Computed values

r2SCAN+rVV10 predicts that tetragonal (P42/nmc) HfO2 with Gd on 6.25% of the cation sites, Si on 3.12% of the cation sites and compensating vacancies on 1.56% of the O sites (stress-free, one quasi-random Hf29Gd2SiO63 cell) (remark: the tetragonal cell is distorted, and is tetragonal only on average; the cell is held, and may deform if free; the atoms moved further after the cell was relaxed, which leaves some stress) has a mean Born effective charge on Gd atoms of 4.04 e, a mean Born effective charge on Hf atoms of 5.21 e, a mean Born effective charge on Si atoms of 3.74 e and a mean Born effective charge on O atoms of -2.59 e.

rev-vdW-DF2//r2SCAN+rVV10 gives the reaction Zn* + 2 Cl* + NMe3(g) → Zn vacancy + ZnCl2(NMe3)(g) at a top Zn atom (originally bonded to 4 Cl) on (100) surface of δ-ZnCl2 (1.82 nm² surface cell) (remark: not checked against measurements) a ΔE_rxn per atom removed (overall reaction) of 1.25 eV.

r2SCAN-D4//rev-vdW-DF2 gives HgBr2(s) (molecular crystal, space group Cmc21, 2 formula units per primitive cell) (remark: the same calculation in rev-vdW-DF2 missed its lab check on differences between like compounds) an electronic sublimation energy (no vibrational corrections) of 81.5 kJ/mol, a molar enthalpy of sublimation at T = 298 K of 77.9 kJ/mol and a D4 dispersion correction to the static sublimation energy of 26.6 kJ/mol.

r2SCAN+rVV10 predicts that SiBr4 adsorbed on a free monolayer of MoS2 (coverage 0.72 per nm², intact) has a smallest interatomic distance between non-bonded adsorbate Br and surface S atoms of 3.70 angstrom and a largest change in Br-Si bond length on adsorption of 0.002 angstrom.

RPBE-D3//r2SCAN+rVV10 gives Mo(CO)6 adsorption on clean P4_2/mnm TiO2(110) (undissociated, 0.87 molecules/nm²) (remark: not checked against measurements; depends on the slab's thickness) a ΔE_ads (negative means binding) of -0.66 eV.

LAK gives O_N in the TiN(001)/a-Ta2O5/TiN(001) stack with 5.2 excess O per nm² (in the electrode, 4.3 Å from interface 1, coordinated by 6 Ti, 8.6×10¹³ cm⁻²) (remark: one site in one model) a Bader charge of the O atom of -1.49 e.

transition-state theory on r2SCAN+rVV10 gives the reaction Ru(EtCp)2 → C14H17Ru* + H* (by C-H scission, on the surface's metal atoms; Ru(EtCp)2 = bis(ethylcyclopentadienyl)ruthenium) at a full inhibitor layer of butanethiol (bound by BuSH → C4H9S* + ½ H2; 5.6 per nm²) on bare TiN(100) (1.78 nm² cell, gas at 10 Pa) (remark: not checked against measurements; from a constrained structure, not a true saddle; its electronic state is in doubt; the final products' energy is unknown; the inhibitors move aside, over an unknown barrier; the reference layer relaxed to a lower form; with estimated vibrations) a log10 of the net rate per site in s⁻¹ at 150 °C, ignoring competing reactions of -44.7, a log10 of the net rate per site in s⁻¹ at 250 °C, ignoring competing reactions of -36.3 and a log10 of the net rate per site in s⁻¹ at 350 °C, ignoring competing reactions of -30.6.

DFT-r2SCAN gives an excess fluorine atom in a-WSi2 (without zero-point correction, top of the lowest-barrier long-range migration path in one cell, silicon neighbors at 1.69, 2.31 and 2.60 Å) (remark: not checked against measurements; for H in metallic glasses such barriers are mostly above the measured ones; a learned potential made the glass) a per-atom activation energy of the permeation coefficient with F2 gas as the reference state of -0.56 eV and a diffusivity activation energy (Ea) of 2.24 eV.

binary-encounter-Bethe (BEB) theory on Hartree-Fock orbitals with an ωB97M-V threshold predicts that gaseous SiMe2(NMe2) (name: (dimethylamido)dimethylsilicon) (remark: not checked against measurements) has an electron-impact TICS at 8 eV of 0.379 Å², an electron-impact TICS at 10 eV of 0.824 Å², an electron-impact TICS at 12 eV of 1.39 Å², an electron-impact TICS at 15 eV of 2.70 Å², an electron-impact TICS at 20 eV of 6.43 Å² and an electron-impact TICS at 30 eV of 11.9 Å².

DFT-PBEsol gives perovskite CaTiO3 with 4 Ca replaced by La and 4 Ti by Al in a supercell of 8 formula units (SQS, no configurational averaging, zero stress, space group: P1) (remark: not checked against measurements) a lowest Γ-point optical phonon frequency (40-atom cell, no LO-TO splitting) of 68 cm⁻¹ and a max. optical phonon freq. at Γ (40-atom cell, no NAC) of 795 cm⁻¹.

r2SCAN+rVV10 gives Ce-alloyed polar Pca2₁ Hf0.5Zr0.5O2 with Ce on 6.25% of cation sites ((001) film, εxx = εyy = +2%, single SQS cell (Hf15Zr15Ce2O64)) an effective coordination number of O of 3.3 and a mean bond length at O sites of 2.157 angstrom.

r2SCAN-D4//ωB97X-D3(BJ) gives electron-impact ion-pair formation from gas-phase Rh(O)H2 giving Rh(O)H⁺ and H⁻ (remark: not checked against measurements) a thermochemical onset at 0 K of 10.93 eV.

r2SCAN+rVV10 predicts that the etch step (*Si)2(*SiCl)SiCl + MeOH(g) → (*Si)2(*SiCl)Si(OCH3) + HCl(g) (MeOH replacing Cl) on Cl-Si(100) surface (2×1, 1 Cl on each dimer atom) (1.18 nm² surface cell) has a ΔE_ZPE, adsorbed reactant to TS of 0.04 eV, a zero-point energy correction to the TS energy with respect to the isolated reactants of 0.05 eV, a zero-point contribution to the adsorption energy of the reactant of 0.02 eV and a ZPE(separated products) − ZPE(separated reactants) of -0.09 eV.

DD-RSH-CAM gives an indium atom occupying a calcium lattice site in fluorite CaF2 (remark: a further charge may be stable; this method missed its lab check) a maximum stable charge state of 1 e.

DFT-r2SCAN predicts that an O atom (bonded to 1 In, 1 Ga and 1 Zn; 3.32 Å from the defect) at an O vacancy (charge 0; the missing O was bonded to 2 In and 1 Zn; nearest metals Zn at 1.7 Å, In at 1.8 Å, In at 2.3 Å, Ga at 3.2 Å and Ga at 3.2 Å) in amorphous InGaZnO4 (cooled at 270 K/ps) (remark: not checked against measurements; a learned potential made the glass; with the core hole its sign may differ) has a ΔEB(O 1s, initial state) with respect to the pristine-film O average of -0.13 eV and a ΔEB(O 1s, initial state) with respect to the same site in the defect-free cell of -0.16 eV.

r2SCAN+rVV10 gives a Cl atom (in BCl2; bonded to B, and to 2 Hf of the surface) of reacted BCl3 (split into BCl2 (on Hf and O) and Cl (on Hf)) on pristine monoclinic HfO2(001) (surface coverage 0.95 nm⁻²) (remark: the surface is metastable, as it has a lower form; other products may be lower) a bond distance R(Cl–B) of 2.05 angstrom, a shortest Cl–Hf_surf bond distance of 2.67 angstrom, a d_max(Cl–Hf_surf) of 3.08 angstrom and a vertical position with respect to the top non-H surface atom prior to adsorption of 1.3 angstrom.